{"compound": "adsorbate-free Co(0001) surface", "system": "ordered monolayer of the phosphonic acid C7H9O3P (R-PO(OH)2 → RPO3H* + ½ H2, R = benzyl), 2-molecule cell, 3.81 molecules/nm²", "method": "optB88-vdW on rev-vdW-DF2 geometries", "remark": "not checked against measurements", "reaction energy per molecule (from the uncoated surface and the gas, negative if favourable) [eV]": -2.39}
{"compound": "reaction Mo(PhEt)2* → Mo(PhEt)* + PhEt* on Mo(110) precovered with 0.6 PhEt per nm²", "system": "1.75 nm² cell, PhEt: ethylbenzene", "method": "optB88-vdW//rev-vdW-DF2", "remark": "the same calculation in rev-vdW-DF2 missed its lab check on clean surfaces' barriers; the path may rise further; any barrier to entering the layer is left out; only an estimate, as no saddle converged", "energy of the transition state relative to the gas-phase reactant [eV]": -1.03}
{"compound": "Nb_4 cluster on the clean GaN(10-10) surface", "system": "most favorable adsorption geometry found, cluster unreacted with the surface", "method": "GGA-PBEsol", "remark": "the same calculation in r2SCAN+rVV10 missed its lab check; the intact adatom is only metastable; the flat form isn't level", "binding energy per atom against isolated adatoms (positive if bound) [eV]": 0.58, "energy to detach one atom as an isolated adatom [eV]": 0.99}
{"compound": "thermal ALD of TiSi2 on Si-terminated C49-TiSi2(021) (axes a < c < b) using TiI4, SiHCl3 and H2 dosed in that order", "system": "doses: 10 Pa for 2 s then 100 Pa for 10 s then 100 Pa for 10 s, with 5 s purges", "method": "a mean-field microkinetic model on optB88-vdW//rev-vdW-DF2 (worse than guessing on published processes)", "remark": "this model missed its lab check; some by-products' volatility is assumed; saturation is unsure, as dense layers rebuild the surface; etching; that may be false, as this functional puts deposition too far uphill", "net Si growth per cycle (400 °C) [atoms/nm²]": -0.77, "net Ti growth per cycle (400 °C) [atoms/nm²]": -0.39}
{"compound": "3.7 O/nm² adsorbed on the initially bare 4H-SiC (11-20) surface", "system": "cell area 1.07 nm²", "method": "r²SCAN+rVV10", "remark": "a lower structure may exist; a rebuilt layer, which a real surface needn't reach; this method missed its lab check on level shifts", "shift of the vacuum level from the unmodified surface (against the potential deep in the slab) [eV]": 0.09}
{"compound": "second transition state in the aqueous oxidation of the Si-H bond of SiF3-H by H2O2 with HF", "system": "3 further explicit waters, etchant at 1 mol/L, its parts already together, multistep oxidation; at this point: H-O forms, Si-H breaks and O-O breaks", "method": "ωB97M-V/SMD//B3LYP-D4", "Si-H Wiberg bond order (bond to the leaving group)": 0.56, "intrinsic atomic orbital charge on the central Si [e]": 1.87, "intrinsic atomic orbital charge on the leaving H [e]": -0.17}
{"compound": "bare Au(111) slab", "system": "Mo atom (in Cl4Mo; bonded to 4 Cl, and to 2 Au of the surface) of the adsorbed product of the step MoCl5 → MoCl4* + Cl*, 0.86 nm⁻² coverage", "method": "RPBE ΔSCF on r²SCAN+rVV10 geometries", "remark": "not checked against measurements; the real surface's full reconstruction is left out; the product may have lower forms; about the mean of a spin-split line; less sure for a transition metal in a compound", "core-level Mo 3d5/2 binding-energy shift (relative to Mo bonded to 6 C in gaseous hexacarbonylmolybdenum, after adding the adsorbate-free surface's work function) [eV]": -1.27}
{"compound": "amorphous In-Ga oxide (In:Ga = 1:2)", "system": "O atom (bonded to 2 In and 1 Ga; 3.84 Å from the defect) at interstitial H (charge -1; as a hydroxyl; nearest metals Ga at 2.5 Å, In at 2.7 Å, Ga at 3.1 Å, In at 3.2 Å and Ga at 3.2 Å)", "method": "HSE06 on r²SCAN geometries", "remark": "such values missed their lab check; a learned potential made the glass; the structure isn't a minimum in HSE06; metals trap two of the electrons, and in HSE06 such forms are almost never as stable as charge +1; includes a lasting rearrangement of the glass", "quadrupole coupling C_Q of ¹⁷O [MHz]": 5.82}
{"compound": "hexagonal aluminum nitride", "space_group": "P63mc", "system": "(10-10) cleavage through a layer of substitutional Se on N sites, WZ phase, Se coverage of the plane 1.62 nm⁻² = 1 per 4 primitive surface cells, cell charge q = 0, interlayer distance at the cut 1.79 Å, both surfaces Al–N terminated", "method": "r²SCAN", "traction (at a rigid opening of 0.25 Å) [GPa]": 34.4, "traction (at a rigid opening of 0.45 Å) [GPa]": 39.7, "traction (at a rigid opening of 0.65 Å) [GPa]": 37.0, "traction (at a rigid opening of 0.9 Å) [GPa]": 29.6, "traction (at a rigid opening of 1.4 Å) [GPa]": 15.0, "traction (at a rigid opening of 2.2 Å) [GPa]": 4.27}
{"compound": "cubic ordered Ga0.25Al0.75P", "space_group": "P-43m", "system": "Sr dopant on an Al site, alloy with ordered site occupancies, growth conditions best suited to forming the defect, μ_Sr − μ_Sr(elemental) = -2.39 eV, μ_Al − μ_Al(elemental) = -1.25 eV", "method": "r²SCAN with HSE06 band edges", "remark": "not converged with the cell's size; not checked against measurements", "formation energy with Fermi level at valence band top (charge +2) [eV]": 3.44, "formation energy with Fermi level at valence band top (charge +1) [eV]": 3.19, "formation energy with Fermi level at valence band top (charge -1) [eV]": 4.29, "formation energy with Fermi level in mid gap [eV]": 3.14}
{"compound": "amorphous In2O3 (a-In2O3)", "system": "O atom (of a hydroxyl; neighbours In at 2.19 Å (which has 6 O), In at 2.27 Å (6 O), In at 2.29 Å (5 O); H at 0.973 Å; 0.97 Å from the defect) at interstitial H (charge -1; as a hydroxyl; nearest metals In at 2.6 Å, In at 2.7 Å, In at 2.7 Å, In at 2.9 Å and In at 3.5 Å)", "method": "r²SCAN", "remark": "not checked against measurements; a learned potential made the glass; it may ionize in a larger cell; metals trap two of the electrons, and in HSE06 such forms are almost never as stable as charge +1; includes a lasting rearrangement of the glass; without the cell's charged background, about 0.2 eV higher per unit of positive charge; with the core hole its sign may differ", "initial-state O 1s binding-energy shift (relative to its element's mean in the defect-free film) [eV]": 1.13, "initial-state O 1s binding-energy shift (relative to the same atom without the defect) [eV]": 0.50}
{"compound": "gas-phase proton-transfer reaction Rh(OH)2F4 + H2O → Rh(OH)3F3 + HF", "method": "transition-state theory with Eckart tunneling on ωB97M-V//ωB97X-D3(BJ)", "remark": "this method missed its lab check on rates", "log10 of the reaction probability per collision (100 °C, high-pressure limit)": -9.9, "log10 of the reaction probability per collision (200 °C, high-pressure limit)": -8.7, "log10 of the reaction probability per collision (300 °C, high-pressure limit)": -7.9, "log10 of the reaction probability per collision (400 °C, high-pressure limit)": -7.3}
{"compound": "monoclinic ZrO2", "space_group": "P21/c", "system": "F on O's site next to Ga on Zr's site, charge +1, spin 1/2, on the O site with 3 Zr at a mean 2.09 Å, about C1 symmetry, nucleus: O with 3 Zr at 2.04 to 2.19 Å, 2.8 Å from the atom with the most spin", "method": "DD-PBE0 on HSE06 geometries", "remark": "a lower, rearranged state exists; the sign means little, as η is near 1", "quadrupole coupling eQVzz/h of ¹⁷O [MHz]": 0.99}
{"compound": "H_i in a-In-Ge-O (In:Ge = 5:1)", "system": "charge -1, hydroxyl O bonded to In at 2.19, 2.28 and 2.28 Å, next O at 1.6 Å from H", "method": "r²SCAN", "remark": "a learned potential made the glass; this method's wavenumbers just missed their lab check", "harmonic O-H stretch wavenumber [cm-1]": 3055, "O-H bond length [Å]": 0.997, "Bader charge of H [e]": 0.62}
{"compound": "aqueous cleavage of the Si-Si bond of Si(OH)3-SiH2CH3 (a cluster model of carbon-doped silicon) by F⁻", "system": "3 additional explicit water molecules, 1 M etchant, associative mechanism", "method": "r²SCAN-D4/SMD//B3LYP-D4", "remark": "this method missed its lab check", "Gibbs energy of the reactant complex relative to the separated reactants (25 °C) [kJ/mol]": 7.8, "Gibbs energy of the first transition state relative to the separated reactants (Si-F forms, 25 °C) [kJ/mol]": 39.6, "Gibbs energy of the first intermediate relative to the separated reactants (adduct, 25 °C) [kJ/mol]": 31.4, "Gibbs energy of the second transition state relative to the separated reactants (Si-Si breaks, 25 °C) [kJ/mol]": 72.6, "Gibbs energy of the second intermediate relative to the separated reactants (with the bond broken and a new group on the center, 25 °C) [kJ/mol]": 38.1, "Gibbs energy of the product complex relative to the separated reactants (25 °C) [kJ/mol]": -90.3}
{"compound": "free-standing (100) film of body-centred-tetragonal ZnO, space group P42/mnm, 6 cation layers thick", "system": "2×1 slab with H2O adsorbed on both sides, 2 per 36 Å² on each, indexed to a 5.5 × 5.5 × 3.3 Å cell", "method": "one-shot HSE06 on r²SCAN+rVV10 orbitals and geometries", "remark": "this method missed its lab check; sensitive to the arrangement of H; the k-mesh can miss a band edge", "ionisation energy (from the bulk band edge, mean of both faces) [eV]": 6.74}
{"compound": "reaction Si(OH)3-OTi(OH)3 + H3PO4 (aqueous Si–O cleavage, Ti silicate cluster model)", "system": "3 additional explicit water molecules, 1 M etchant, associative mechanism", "method": "ωB97M-V/C-PCM//B3LYP-D4", "remark": "this method missed its lab check; includes the metal's uptake of water; the metal may hold too few waters; forms with a further bridge, which can be much lower, were left out", "Gibbs energy of the reactant complex relative to the separated reactants (25 °C) [kJ/mol]": -23.0, "Gibbs energy of the first transition state relative to the separated reactants (Si-O forms, 25 °C) [kJ/mol]": 12.7, "Gibbs energy of the intermediate relative to the separated reactants (adduct, 25 °C) [kJ/mol]": 5.2, "Gibbs energy of the second transition state relative to the separated reactants (Si-O breaks, 25 °C) [kJ/mol]": 42.7, "Gibbs energy of the product complex relative to the separated reactants (25 °C) [kJ/mol]": 0.3}
{"compound": "Ti(OH)3–OTi(OH)3 + H3O⁺(aq) (Ti–O acid hydrolysis, TiO2 cluster model)", "system": "hydrolysis reaction, 6 additional explicit waters, etchant concentration 1 mol/L", "method": "r²SCAN-D4/SMD//B3LYP-D4", "remark": "this method missed its lab check; includes the metal's uptake of water; the metal may hold too few waters; forms with a further bridge, which can be much lower, were left out", "Gibbs energy of the reactant complex relative to the separated reactants (25 °C) [kJ/mol]": -37.6, "Gibbs energy of the transition state relative to the separated reactants (Ti-O breaks, 25 °C) [kJ/mol]": 21.5, "Gibbs energy of the product complex relative to the separated reactants (25 °C) [kJ/mol]": -2.8}
{"compound": "the aqueous cleavage of the Ti-O bond of Ti(OH)3-OSi(OH)3 (a cluster model of a silicate of Ti) by HCl", "system": "3 further explicit waters, etchant at 1 mol/L, its parts already together, a path on which the metal first binds the new group", "method": "ωB97M-V/C-PCM//B3LYP-D4", "remark": "this method missed its lab check; includes the metal's uptake of water; the metal may hold too few waters; forms with a further bridge, which can be much lower, were left out", "Gibbs energy of the reactant complex relative to the separated reactants (25 °C) [kJ/mol]": -43.8, "Gibbs energy of the second transition state relative to the separated reactants (H transfer, 25 °C) [kJ/mol]": 6.7, "Gibbs energy of the second intermediate relative to the separated reactants (with the bond whole and a new group other than water on the metal, 25 °C) [kJ/mol]": -14.3, "Gibbs energy of the product complex relative to the separated reactants (25 °C) [kJ/mol]": -18.1}
{"compound": "reaction SiH3CH3* → CH3* + SiH3* on Ni/Si-terminated NiSi(111) precovered with 1.9 Me-amd per nm²", "system": "1.54 nm² cell, Me-amd: N,N'-dimethylacetamidinate", "method": "harmonic transition-state theory on r²SCAN+rVV10//rev-vdW-DF2", "remark": "the same calculation in rev-vdW-DF2 missed its lab check on clean surfaces' barriers; the layer rearranges into a higher form than its reference, and a lower one may exist; the barrier may be too high, as the path starts above the reactants' lowest state; the search may have missed a lower arrangement of the layer; only an estimate, as no saddle converged", "log10 of the backward rate constant in s⁻¹ (300 °C, per site at unit coverages)": -7.9}
{"compound": "α-cristobalite SiO2(101) surface with 4.9 single silanol groups/nm²", "system": "reaction In-O-H* + Zr(NMe2)4 → In-O-Zr(NMe2)3* + HNMe2 (next cycle's ligand exchange; following O-H* + InMe3 → O-InMe2* + CH4 and then O-InMe2* + H2O → O-InMe(OH)* + CH4 and then O-InMe(OH)* + H2O → O-In(OH)2* + CH4; the grafted In is bonded to one O and one OH of the surface), simulation cell of area 1.63 nm²", "method": "rev-vdW-DF2//r²SCAN+rVV10", "remark": "r2SCAN+rVV10 missed its lab check on barriers; a barrierless path may exist; a lower path may exist; the starting surface has a lower form", "activation barrier (from the adsorbed state) [eV]": 0.41, "transition-state energy (relative to the separated reactants) [eV]": -1.66, "reverse barrier (from the adsorbed products) [eV]": 1.06, "overall barrier (largest rise from any state to a later one, desorption included) [eV]": 1.35}
{"compound": "gaseous WCl5(NEt2)⁺", "system": "doublet, cation of: pentachloro(diethylamido)tungsten", "method": "ωB97X-D3(BJ)", "remark": "the ion is at best metastable", "Hirshfeld charge on the W atom [e]": 0.62, "least positive Hirshfeld charge on one Cl atom [e]": -0.01, "most positive Hirshfeld charge on one Cl atom [e]": 0.05, "Hirshfeld charge on the diethylamido ligand [e]": 0.37, "Hirshfeld spin population on the W atom": -0.01, "lowest Hirshfeld spin population on one Cl atom": -0.01}
{"compound": "bare W(110) slab", "system": "C atom (bonded to 2 H, C and S) of intact adsorbed BuSH, 0.88 nm⁻² coverage", "method": "PBEsol ΔSCF on r²SCAN+rVV10 geometries", "remark": "its lab check passed, but had no case like this; at best metastable, as a reacted form is lower", "core-level C 1s binding energy (from the Fermi level, calibrated to one measured line) [eV]": 285.02}
{"compound": "amorphous indium gallium zinc oxide with an atomic ratio of In:Ga:Zn = 1:3:6", "system": "O atom (of those within 4 Å) whose 1s level changes most at an O vacancy holding one H (charge -1; with two electrons trapped on metals)", "method": "HSE06 on r²SCAN geometries", "remark": "such values missed their lab check; a learned potential made the glass; some sites may ionize in a larger cell; some sites aren't minima in HSE06; some sites include a lasting rearrangement of the glass; most sites are probably less stable than at charge +1", "size of the quadrupole coupling C_Q of ¹⁷O (mean over 31 sites) [MHz]": 3.57, "size of the quadrupole coupling C_Q of ¹⁷O (lowest of 31 sites) [MHz]": 1.10, "size of the quadrupole coupling C_Q of ¹⁷O (highest of 31 sites) [MHz]": 5.94, "scatter (1σ) of the size of the quadrupole coupling C_Q of ¹⁷O (over 31 sites) [MHz]": 1.50, "size of the quadrupole coupling C_Q of ¹⁷O (mean over the 4 sites where it's bonded to 2 Ga and 1 Zn) [MHz]": 4.73, "size of the quadrupole coupling C_Q of ¹⁷O (mean over the 6 sites where it's bonded to 1 Ga and 2 Zn) [MHz]": 4.90}
{"compound": "HfO2", "space_group": "Pca21", "system": "Al on Hf's site next to Y on Hf's site, charge -1, spin 1/2, about C1 symmetry, nucleus: O with 2 Hf at 2.05 to 2.09 Å and 1 Y at 2.13 Å, 2.93 Å from the atom with the most spin", "method": "PBEsol on HSE06 geometries", "remark": "this charge is never the stable one; the electron may be partly the host's own; the sign means little, as η is near 1", "quadrupole coupling eQVzz/h of ¹⁷O [MHz]": 1.51}
{"compound": "reaction Ir(EtCp)(chd)* → Ir(EtCp)* + chd* on Ir(111) precovered with 3.7 NH per nm²", "system": "1.61 nm² cell, chd: 1,3-cyclohexadiene", "method": "rev-vdW-DF2", "remark": "the layer has a lower arrangement that the search missed; the search may have missed a lower arrangement of the layer; DFT didn't follow the whole path", "Ir-C distance in the transition state (breaking bond) [Å]": 2.09, "magnitude of the transition state's imaginary frequency (rigid slab) [cm-1]": 125, "net Bader charge on the adsorbate in the transition state [e]": 0.03, "zero-point correction to the forward barrier [eV]": -0.10}
{"compound": "amorphous indium gallium zinc oxide with an atomic ratio of In:Ga:Zn = 2:3:1", "system": "Zn atom (bonded to 4 O; 3.92 Å from the defect) at an O vacancy with one H 3.9 Å away (charge -1; as H on metal; the missing O was bonded to 1 In, 2 Ga and 1 Zn; the metals nearest to the vacant site are Zn at 1.5 Å, Ga at 1.8 Å, Ga at 2.1 Å, Zn at 2.6 Å and In at 3.6 Å)", "method": "r²SCAN", "remark": "not checked against measurements; a learned potential made the glass; metals trap two of the electrons, and in HSE06 such forms are almost never as stable as charge +1; without the cell's charged background, about 0.2 eV higher per unit of positive charge; with the core hole its sign may differ", "initial-state Zn 1s binding-energy shift (relative to its element's mean in the defect-free film) [eV]": -0.06, "initial-state Zn 1s binding-energy shift (relative to the same atom without the defect) [eV]": -0.23}
{"compound": "adsorbate-free GaAs(111)A in its (2×2) phase", "system": "reaction Ga(C2H5)3(g) → Ga(C2H5)2* + C2H5* (dissociative adsorption; Ga(C2H5)2 goes to the As atom and C2H5 to the Ga atom) at two bonded surface atoms (bare Ga and bare As), surface supercell of 1.66 nm²", "method": "rev-vdW-DF2//r²SCAN+rVV10", "remark": "not checked against measurements", "adsorption energy before reaction (negative if bound) [eV]": -0.76, "reaction energy (from the separated reactants to the product) [eV]": -1.20}
{"compound": "reaction Ni(EtCp)2(g) + 28 H2O(g) → Ni(s) + 14 CO2(g) + 37 H2(g)", "method": "rev-vdW-DF2", "remark": "this method missed its lab check, putting depositions too far uphill", "electronic reaction energy [eV]": 12.64, "reaction free energy with each gas at 1 bar (200 °C) [eV]": -4.90, "reaction free energy with each gas at 1 bar (300 °C) [eV]": -7.19, "reaction free energy with each gas at 1 bar (400 °C) [eV]": -9.58}
{"compound": "clean bixbyite Y2O3(111)", "system": "reaction YCl3* + TMEDA(g) → YCl3(TMEDA)* (TMEDA = tetramethylethylenediamine) at a top Y atom (originally bonded to 5 O), cell area 1.94 nm²", "method": "r²SCAN+rVV10", "remark": "not checked against measurements; a state may be metastable", "reaction energy of the ligand's uptake [eV]": -0.77}
{"compound": "O interstitial near the amorphous Al2O3/amorphous InGa3Zn2O8 interface", "system": "0.2 Å from interface 1 in a-InGa3Zn2O8, bonded to 1 O for q = +2 and to 2 Ga + 2 Zn for q = -2", "method": "HSE", "remark": "one site in one model; includes a wider rearrangement of the stack; the defect moves or rebonds away from this site; this method missed its lab check", "transition level above valence band of amorphous InGa3Zn2O8 (+1/0) [eV]": 1.67, "transition level below conduction band of amorphous InGa3Zn2O8 (+1/0) [eV]": 1.19, "transition level above valence band of amorphous Al2O3 (+1/0) [eV]": 1.41, "transition level below conduction band of amorphous Al2O3 (+1/0) [eV]": 4.02}
{"compound": "reaction SiH2I2* → SiH2I* + I* on Si-terminated tetragonal WSi2(112) precovered with 4.8 CH3 per nm²", "system": "A = 1.24 nm²", "method": "optB88-vdW//rev-vdW-DF2", "remark": "the same calculation in rev-vdW-DF2 missed its lab check on clean surfaces' barriers; the barrier may be too high, as the path starts above the reactants' lowest state; the surface itself rearranges; the layer rearranges into a higher form than its reference, and a lower one may exist", "activation barrier from the adsorbed reactant [eV]": 1.22, "energy of the transition state relative to the gas-phase reactant [eV]": 0.76}